Computed values

Crystal, Space group, System, Functional, Remark, Result
pseudomorphic Al on Nb(110), -, 3 monolayers, r2SCAN+rVV10, -, "work function Φ 4.23 eV; shortest distance between the first layer and substrate Nb atoms 2.75 angstrom; atoms-in-molecules (AIM) charge per atom of the first layer -0.08 e; top-layer spin magnetic moment per atom (Hirshfeld, absolute value) 0.00 μB"
"initially bare Ru(0001), after adsorbing 5.3 S per nm²", -, 0.76 nm² cell, rev-vdW-DF2//r2SCAN+rVV10, r2SCAN+rVV10 missed its lab check on level shifts, work function Φ 5.49 eV; shift in work function (ΔΦ) caused by the surface modification 0.26 eV
pseudomorphic Ir on Au(111), -, 1 monolayer, r2SCAN+rVV10, -, "work function Φ 5.95 eV; shortest distance between the first layer and substrate Au atoms 2.79 angstrom; atoms-in-molecules (AIM) charge per atom of the first layer -0.03 e; top-layer spin magnetic moment per atom (Hirshfeld, absolute value) 0.70 μB; d-band center of the top layer relative to the Fermi level -1.53 eV"
Cu, Fm-3m, "free-standing 1.27 nm diameter [111] nanowire, 69 atoms per repeat", PBEsol on rescaled r2SCAN geometries, this method missed its lab check on elements' work functions, work function 4.41 eV
Os, P63/mmc, "free-standing 1.24 nm diameter [0001] nanowire, 37 atoms per repeat", RPBE on rescaled r2SCAN geometries, this method missed its lab check on elements' work functions, work function 4.84 eV
MoSi2 (molybdenum disilicide), "I4/mmm, #139", "free-standing wire, 0.44 nm across and running along [001],, 9 atoms per repeat, as Mo3Si6", RPBE on rescaled r2SCAN geometries, this method missed its lab check on elements' work functions; partly reconstructed from the ideal cut, work function 4.12 eV
one Nb atom on free-standing graphene with a six-atom hole (one ring), -, "where it lands, in a periodic sheet of 66 atoms", r2SCAN+rVV10, -, vacuum level on the atom's side minus Fermi level 4.85 eV
B/W(110) adlayer system with atomic B, -, 1.14 nm² cell, rev-vdW-DF2, lies above a mixture of thinner and denser layers in rev-vdW-DF2, "work function of the adsorbate-covered surface at 22.0 per nm² 5.93 eV; mean net charge per adsorbate from Bader analysis, coverage 22.0 per nm² -0.30 e"
Si-terminated Mo5Si3(110) with an adlayer of NH, -, 1.01 nm² cell, rev-vdW-DF2, the surface itself rearranges; at best metastable in rev-vdW-DF2; lies above a mixture of thinner and denser layers in rev-vdW-DF2, "work function of the adsorbate-covered surface at 17.9 per nm² 4.31 eV; mean net charge per adsorbate from Bader analysis, coverage 17.9 per nm² -1.32 e"
CN adsorbed on Rh(211), -, 1.07 nm² cell, rev-vdW-DF2, -, "work function of the adsorbate-covered surface at 0.9 per nm² 5.29 eV; mean net charge per adsorbate from Bader analysis, coverage 0.9 per nm² -0.72 e; work function of the adsorbate-covered surface at 2.8 per nm² 5.56 eV; mean net charge per adsorbate from Bader analysis, coverage 2.8 per nm² -0.71 e; work function of the adsorbate-covered surface at 3.7 per nm² 5.67 eV; mean net charge per adsorbate from Bader analysis, coverage 3.7 per nm² -0.68 e"
Ir, Fm-3m, "free-standing 1.16 nm thick (100) film, 6 atomic layers, with 6.7 Cl atoms/nm² adsorbed in an ordered layer on the top face", r2SCAN, this method missed its lab check on elements' work functions, average work function of the top and bottom surfaces 5.57 eV
Ag (elemental silver), "Fm-3m, #225", "self-supporting film (orientation (111), thickness 0.71 nm), 3 atomic layers", r2SCAN, this method missed its lab check on elements' work functions, work function 4.48 eV
Pt adatom on a free-standing 1H-NbS2 monolayer containing a single top-layer S vacancy, -, "where it lands from above, in a periodic sheet of 47 atoms", rev-vdW-DF2, -, vacuum level on the atom's side minus Fermi level 6.08 eV
Ti5Si3(0001) slab with Si/Ti termination and a CH3 adsorbate layer, -, 1.44 nm² cell, rev-vdW-DF2, the surface itself rearranges; at best metastable in rev-vdW-DF2; the program warned about an electronic state, "work function of the adsorbate-covered surface at 12.5 per nm² 3.72 eV; mean net charge per adsorbate from Bader analysis, coverage 12.5 per nm² -0.68 e"
Al(110) + 13.3 I/nm² (adsorbed on the bare surface), -, 0.90 nm² cell, RPBE//r2SCAN+rVV10, "a rebuilt layer, which a real surface needn't reach; r2SCAN+rVV10 missed its lab check on level shifts", work function Φ 3.86 eV; shift in work function (ΔΦ) caused by the surface modification -0.17 eV
Pt(111) + 3.7 O/nm² (adsorbed on the bare surface), -, 0.80 nm² cell, r2SCAN+rVV10, r2SCAN+rVV10's magnetism here may be an artefact; this method missed its lab check on level shifts, work function Φ 5.97 eV; shift in work function (ΔΦ) caused by the surface modification 0.18 eV
TaN (tantalum mononitride), "P-6m2, #187", "self-supporting film (orientation (0001), thickness 2.16 nm), 15 atomic layers, both faces Ta-terminated", RPBE on rescaled r2SCAN geometries, this method missed its lab check on elements' work functions, work function 4.95 eV
F-covered NiSi(111) surface with Ni/Si termination (atomic F adlayer), -, 1.16 nm² cell, rev-vdW-DF2, -, "work function of the adsorbate-covered surface at 7.8 per nm² 6.53 eV; mean net charge per adsorbate from Bader analysis, coverage 7.8 per nm² -0.84 e; work function of the adsorbate-covered surface at 10.4 per nm² 7.16 eV; mean net charge per adsorbate from Bader analysis, coverage 10.4 per nm² -0.83 e"
C6H6 adsorbed on Mo(110), -, 1.75 nm² cell, rev-vdW-DF2, -, "work function of the adsorbate-covered surface at 2.3 per nm² 3.60 eV; mean net charge per adsorbate from Bader analysis, coverage 2.3 per nm² -1.04 e; work function of the adsorbate-covered surface at 2.9 per nm² 3.51 eV; mean net charge per adsorbate from Bader analysis, coverage 2.9 per nm² -1.08 e"
pseudomorphic Ti on clean cubic TaN(100), -, 2 monolayers, r2SCAN+rVV10, "a soft, vacancy-free slab, unlike the real crystal; the slab's layers can slide, which moves energies by 0.2 eV", "work function Φ 3.34 eV; shortest distance between the first layer and substrate N atoms 2.15 angstrom; atoms-in-molecules (AIM) charge per atom of the first layer 0.70 e; top-layer spin magnetic moment per atom (Hirshfeld, absolute value) 0.01 μB; d-band center of the top layer relative to the Fermi level 1.21 eV"
pseudomorphic Ir on Mo(110), -, 3 monolayers, r2SCAN+rVV10, -, "work function Φ 5.51 eV; shortest distance between the first layer and substrate Mo atoms 2.68 angstrom; atoms-in-molecules (AIM) charge per atom of the first layer -0.37 e; top-layer spin magnetic moment per atom (Hirshfeld, absolute value) 0.36 μB; d-band center of the top layer relative to the Fermi level -2.05 eV"
"adsorbed SiF on Si-terminated PtSi(011), with lattice axes ordered b < a < c", -, 1.58 nm² cell, rev-vdW-DF2, "the surface itself rearranges; at best metastable in rev-vdW-DF2; a forced packing, past saturation", "work function of the adsorbate-covered surface at 12.7 per nm² 6.44 eV; mean net charge per adsorbate from Bader analysis, coverage 12.7 per nm² 0.19 e"
"(100) facet of δ-Ni2Si (b < a < c setting), Ni-terminated, with adsorbed PF3", -, 1.05 nm² cell, rev-vdW-DF2, "at best metastable in rev-vdW-DF2; a forced packing, past saturation", "work function of the adsorbate-covered surface at 6.7 per nm² 5.55 eV; mean net charge per adsorbate from Bader analysis, coverage 6.7 per nm² -0.01 e; work function of the adsorbate-covered surface at 7.6 per nm² 5.50 eV; mean net charge per adsorbate from Bader analysis, coverage 7.6 per nm² -0.03 e"
Al3Sc (scandium trialuminide), "Pm-3m, #221", "self-supporting film (orientation (100), thickness 1.02 nm), 5 atomic layers, both faces Al-terminated", r2SCAN, this method missed its lab check on elements' work functions, work function 4.39 eV
TaP, I41md, "free-standing 0.6 nm diameter [100] nanowire, 6 atoms per repeat, as Ta3P3", PBEsol on rescaled r2SCAN geometries, this method missed its lab check on elements' work functions, work function 4.10 eV
formerly bare TiN(100) after exchanging 2.8 N per nm² for F at 3 F per N, -, 0.71 nm² cell, rev-vdW-DF2//r2SCAN+rVV10, "a rebuilt layer, which a real surface needn't reach", work function Φ 4.04 eV; shift in work function (ΔΦ) caused by the surface modification 0.85 eV
Ni(100) + 1.0 S/nm² (adsorbed on the bare surface), -, 0.96 nm² cell, rev-vdW-DF2//r2SCAN+rVV10, r2SCAN+rVV10 missed its lab check on level shifts, work function Φ 5.26 eV; shift in work function (ΔΦ) caused by the surface modification 0.06 eV
pseudomorphic iridium on platinum (100), -, 2 monolayers, r2SCAN+rVV10, -, "work function Φ 5.80 eV; shortest distance between the first layer and substrate Pt atoms 2.76 angstrom; atoms-in-molecules (AIM) charge per atom of the first layer 0.15 e; top-layer spin magnetic moment per atom (Hirshfeld, absolute value) 0.06 μB; d-band center of the top layer relative to the Fermi level -2.17 eV"
atomic H adlayer on Si-terminated Mo3Si(110), -, 1.35 nm² cell, rev-vdW-DF2, the surface itself rearranges; at best metastable in rev-vdW-DF2, "work function of the adsorbate-covered surface at 23.6 per nm² 4.72 eV; mean net charge per adsorbate from Bader analysis, coverage 23.6 per nm² -0.45 e"
O/RuAl(110) with 4.0 O atoms nm⁻² adsorbed on the originally clean surface, -, 1.00 nm² cell, r2SCAN+rVV10, "r2SCAN+rVV10's magnetism here may be an artefact; this coverage is unstable against its neighbours, or a lower structure was missed; this method missed its lab check on level shifts", work function Φ 5.26 eV; shift in work function (ΔΦ) caused by the surface modification 0.43 eV
"pseudomorphic Ir film on TiN(111), with the next N layer fully replaced by O", -, 3 monolayers, r2SCAN+rVV10, an idealized termination, "work function Φ 5.09 eV; shortest distance between the first layer and substrate O atoms 2.08 angstrom; atoms-in-molecules (AIM) charge per atom of the first layer 0.15 e; top-layer spin magnetic moment per atom (Hirshfeld, absolute value) 0.00 μB; d-band center of the top layer relative to the Fermi level -1.84 eV"
TiSi (titanium monosilicide), "Pnma, #62", "self-supporting film (orientation (001), thickness 0.5 nm), 8 atomic layers, both faces Si/Ti-terminated and cut 1.13 Å above the next Si/Ti layer", r2SCAN, this method missed its lab check on elements' work functions, work function 4.09 eV